We ran HSE06 at r²SCAN's lattice on a defect pair of a chlorine dopant on an oxygen site and a hydrogen interstitial defect (Cl_O–H_i) in cuprite Cu2O (charge state -2, C1 symmetry) (remark: the structure may be metastable in r2SCAN) and found that its d_min(H–Cu) at the defect is 1.547 Å.